amorphous In-Ga-Zn-O (In:Ga:Zn = 1:4:1), O atom (bonded to 3 Ga; 3.78 Å from the defect) at interstitial H (charge +1; as a hydroxyl; nearest metals Ga at 2.3 Å, Zn at 2.4 Å, Zn at 2.4 Å, Ga at 2.7 Å and Ga at 3.0 Å) by r²SCAN (remark: not checked against measurements; a learned potential made the glass; without the cell's charged background, about 0.2 eV higher per unit of positive charge; with the core hole its sign may differ) => O 1s BE shift (initial state only) vs. mean O BE of the defect-free film 0.85 eV, initial-state O 1s core-level shift (CLS) from the same atom's binding energy in the pristine structure 0.52 eV